NiTiTeO6 [P4_2nm, tetragonal], gap: HSE06, wavelength: 262, period: 106, width: 32, height: 158; Meep, on r2SCAN+U with the gap of HSE06; wire-grid polarizer extinction ratio at 262 nm 13.5 dB; wire-grid polarizer transmittance at 262 nm 61 %